Simulation summary

Crystal & Symmetry & System & Theory & Remark & Result \\
\hline
gas-phase reaction Al(CH3CH(CH2)CH3)2(Me-amd) → Al(CH3CH(CH2)CH3)2 + Me-amd & - & Me-amd: N,N'-dimethylacetamidinate & RPBE//PBE0-D3(BJ) & not checked against measurements & reaction enthalpy at 298 K 407.9 kJ/mol \\
rutile SnO$_{2}$ & P4$_{2}$/mnm & silicon incorporated on the tin sublattice (Si$_{Sn}$), minimum-energy configuration at every charge state & HSEsol & the supercell may bias an open shell's anisotropy; not checked against measurements & lowest principal value of the elastic dipole (positive if it expands the crystal) (charge +1, Fermi level at the valence band top) -22.0 eV; middle principal value of the elastic dipole (positive if it expands the crystal) (charge +1, Fermi level at the valence band top) -18.8 eV; highest principal value of the elastic dipole (positive if it expands the crystal) (charge +1, Fermi level at the valence band top) -11.2 eV \\
HCl adsorbed on a bare anatase TiO$_{2}$(101) slab & - & molecular adsorbate, areal density 0.86 nm⁻² & HSE06-D3//r²SCAN+rVV10 & not checked against measurements & adsorption energy (negative if bound) -0.57 eV \\
InGaZnO$_{4}$ with an amorphous structure & - & O atom (neighbours In at 2.07 Å (which has 5 O), Zn at 2.08 Å (4 O), In at 2.12 Å (5 O); 2.0 Å from the defect) at an O vacancy holding one H (charge -1; as H on metal; the missing O was bonded to 3 In and 1 Zn; nearest metals Zn at 1.5 Å, Zn at 1.7 Å, Zn at 1.8 Å, Zn at 2.4 Å and Zn at 3.2 Å) & r²SCAN ΔSCF & not checked against measurements; a learned potential made the glass; metals trap two of the electrons, and in HSE06 such forms are almost never as stable as charge +1; includes a lasting rearrangement of the glass; without the cell's charged background, about 0.2 eV higher per unit of positive charge & core-level O 1s binding-energy shift (relative to its element's mean in the defect-free film) -1.22 eV \\
wurtzite AlN & P63mc & Ge on Al's site next to a vacancy of Al, in its lowest form at each charge & DD-r²SCAN & not checked against measurements & lowest principal value of the elastic dipole (positive if it expands the crystal) (charge -2, Fermi level at the valence band top) -7.9 eV; middle principal value of the elastic dipole (positive if it expands the crystal) (charge -2, Fermi level at the valence band top) 17.0 eV; highest principal value of the elastic dipole (positive if it expands the crystal) (charge -2, Fermi level at the valence band top) 17.2 eV \\
reaction Cu(dmap)2* → Cu(CH3N(CH3)CH2CH(CH2)O)(dmap)* + H* on Al-terminated θ-CuAl2(001) precovered with 1.1 dmap per nm² & - & 1.83 nm² cell, dmap: 1-dimethylamino-2-propoxide & rev-vdW-DF2 & the surface itself rearranges & C-H distance in the transition state (breaking bond) 1.58 Å; magnitude of the transition state's imaginary frequency (rigid slab) 1303 cm-1; net Bader charge on the adsorbate in the transition state -3.03 e; zero-point correction to the forward barrier -0.22 eV \\
amorphous In-Ga-Zn-O (In:Ga:Zn = 1:4:1) & - & In atom (neighbours O at 2.06, 2.07, 2.10 and 2.13 Å; nearest metal Ga at 3.27 Å; 4.16 Å from the defect) at an O vacancy (charge +1; the missing O was bonded to 1 In, 1 Ga and 1 Zn; nearest metals In at 2.0 Å, Ga at 2.1 Å, Zn at 2.2 Å, Ga at 3.3 Å and Ga at 3.7 Å) & r2SCAN & not checked against measurements; a learned potential made the glass; this method's Ga and In couplings were 30 to 70% too small in two measured radicals; the isotropic part lacks core polarization; this form is never the stable one in HSE06 & isotropic ¹¹⁵In hyperfine coupling 37.3 MHz; principal ¹¹⁵In hyperfine value (smallest in size) 36.9 MHz; principal ¹¹⁵In hyperfine value (middle in size) 37.0 MHz; principal ¹¹⁵In hyperfine value (largest in size) 37.9 MHz \\
gas-phase dissociative electron attachment e⁻ + AlMe(dmae) → Al(dmae) + CH3⁻ & - & dmae: 2-dimethylaminoethoxo & ωB97M-V//ωB97X-D3(BJ) & not checked against measurements & thermochemical threshold energy at 0 K 1.62 eV \\
amorphous Si$_{3}$N$_{4}$ film surface with NH$_{2}$ and NH site densities of 4.3 and 4.3 nm⁻², respectively & - & Mo(CO)6 adsorbed on a full inhibitor layer of acetic acid (bound by AcOH + NH2* → C2H3O2* + NH3; 4.3 per nm²), supercell area of 1.16 nm² & transition-state theory on HSE06-D3(BJ)//r²SCAN+rVV10 & not checked against measurements; one patch of a glass that a learned potential made; the slab has a lower form; with estimated vibrations & Arrhenius activation energy of molecular desorption (250 °C) 0.53 eV; log10 of the rate constant of molecular desorption in s⁻¹ (150 °C) 10.1; log10 of the rate constant of molecular desorption in s⁻¹ (250 °C) 11.3; log10 of the rate constant of molecular desorption in s⁻¹ (350 °C) 12.1 \\
MgO & - & nitrogen incorporated on the oxygen sublattice (N$_{O}$), defects of charge -1 at 1 × 10²⁰ cm⁻³, no scattering by free electrons or holes & PBEsol (partly with r²SCAN force constants) + T-matrix and Boltzmann transport & the same calculation in r2SCAN missed its lab check on dopants that give free carriers & lattice thermal conductivity at 300 K (with only the defect's mass change) 54.1 W/(m K) \\
loss of one H atom from adsorbed N$_{2}$H$_{4}$ to the Ru(10-15) surface, leaving NH$_{2}$NH* and H* & - & - & optB88-vdW//rev-vdW-DF2 & not checked against measurements & reaction energy (each species adsorbed separately) -0.52 eV \\
(2,4-dimethylpentadienyl)(ethylcyclopentadienyl)ruthenium adsorbed on Mo(110), with half a layer of O in threefold hollows (2×1) & - & molecular adsorbate, areal density 0.89 nm⁻² & rev-vdW-DF2 & not checked against measurements & adsorption energy (negative if bound) -1.08 eV \\
gaseous Ge(CF3)⁺ & - & singlet, rearranged, cation of: (trifluoromethyl)germanium & ωB97X-D3(BJ) & - & Ge-C distance 2.366 Å \\
CH$_{3}$I adsorption on Ru/Si-terminated CsCl-type RuSi(110) & - & - & rev-vdW-DF2 & - & zero-point energy change on adsorption 0.02 eV; net Bader charge on the adsorbate 0.15 e; work function change on adsorption (one adsorbate per 0.97 nm²) -0.91 eV; highest harmonic wavenumber of the adsorbate 3101 cm-1 \\
single gas-phase pair of neutral Ti and Zn atoms & - & lowest of the calculated electronic states & scalar-relativistic r²SCAN & - & highest occupied orbital energy (1.1 Å apart) -3.65 eV; highest occupied orbital energy (1.2 Å apart) -3.20 eV; highest occupied orbital energy (1.3 Å apart) -2.83 eV; highest occupied orbital energy (1.4 Å apart) -3.74 eV; highest occupied orbital energy (1.5 Å apart) -3.72 eV; highest occupied orbital energy (1.6 Å apart) -3.71 eV \\
ligand substitution in aqueous medium ([Hf(OH)$_{4}$(H$_{2}$O)$_{2}$] + H⁺ + NCS⁻ ⇄ [Hf(NCS)(OH)$_{3}$(H$_{2}$O)$_{2}$] + H$_{2}$O) & - & ligand, in any protonation state: thiocyanate & PBE0-D3(BJ)/SMD//B3LYP-D4 with 12 explicit outer waters & not checked against measurements, and ωB97M-V/SMD's mean absolute error on binding constants is 1.8 log units & log10 of the equilibrium constant at 25 °C 6.7 \\